DFT results

| Formula | System | Theory | Remark | Spin density integrated over the atom's Voronoi cell [electrons] |
|---|---|---|---|---|
| monoclinic HfO₂ | F-S pair (F_O–S_O), charge 0, spin 1/2, on the O site with 3 Hf at a mean 2.08 Å and the O site with 3 Hf at a mean 2.08 Å, about C1 symmetry, nucleus: Hf with 5 O at 2.12 to 2.20 Å, 1 F at 2.30 Å and 1 S at 2.40 Å, with the most spin | PBEsol on HSE06 geometries | this charge is never the stable one | 0.276 |